First-principles data

At the DFT-r2SCAN level, orthorhombic Sr3C4Te [Immm, No. 71] shows a net magnetic moment μ of 0.00 μB/atom.